Simulation summary

HfAg₂Au (I4/mmm) was studied in HSEsol, where its V/N equals 17.5 Å3/atom.
Within LDA, NaSrAlF₆ (P312) is found to have a formation enthalpy of -3.74 eV atom⁻¹.
In4BiSb3 (I4mm) (at 1 GPa) was studied in GGA-PBEsol, where its calculated E_gap equals 0.00 eV.
Cd₂SnO₄ (C2/m) was studied in LDA, where its formation enthalpy equals -1.58 eV atom⁻¹.
Within BEEF-vdW, Rh₃PtAl₄ (Pmmm) (at a pressure of 1.5 GPa) is found to have a near-Fermi-level density of states (DOS, window half-width ≈ 0.2 eV) of 0.287 states/eV per atom.
MoS3 (Pbcn) was studied in GGA-PBEsol, where its density ρ equals 3.381 g/cm3, its ⟨dNN⟩ equals 2.159 Å, its lattice parameter a equals 8.142 Å, its cell length b equals 11.38 Å, its c equals 8.147 Å and its average distance from the S site to its first coordination shell equals 2.216 Å.
Within HSE06, SnPb3C2Ge2 (Pmm2) is found to have a near-Fermi-level density of states (DOS, window half-width ≈ 0.2 eV) of 0.208 states/eV per atom.
Within HSE06, TaIr (Pnma) is found to have a near-Fermi-level density of states (DOS, window half-width ≈ 0.2 eV) of 0.287 states/eV per atom.
Within r²SCAN, Nb₃Rh (Fm-3m) is found to have a calculated E_gap of 0.00 eV. Experimentally, Nb3Rh (A15, Pm-3n) has a band gap of 0 eV (a metal, no gap).
Ba₂SrNa (F-43m) was studied in rev-vdW-DF2, where its near-Fermi-level density of states (DOS, window half-width ≈ 0.2 eV) equals 1.494 states/eV per atom.
RbNbSe₃ (Cmc2₁) (biaxially strained by +2% in the (001) plane) was studied in SCAN, where its calculated E_gap equals 0.19 eV.
NbMoNiAl (F-43m) was studied in PET-OMat-S (machine-learned potential), where its lowest zone-centre optic mode frequency (negative when imaginary) equals 167.0 cm⁻¹.